Simulation summary

With HISS, we obtain for the (100) ScAl2Si surface (I-4m2, no. 119) (5.8 Å thick film) a work function of 3.76 eV.